Computed values

Crystal	Space group	System	Theory	Remark	Surface energy per unit area [J/m2]
SrMn2C2(100) surface	#139	5.3 Å film	GGA-PBEsol	-	2.1
NbPtAu	Cmcm	(001) surface, 11.6 Å film	MS1	doubtful: it includes the strain energy of another functional's geometry	2.1
Ti3TaMo8(001) surface	#71	4.8 Å film	HSE	doubtful: it includes the strain energy of another functional's geometry	4.0
barium acetylide(010) surface	#15	4.7 Å film	PET-OMat-S+D3(BJ) (machine-learned potential)	-	0.6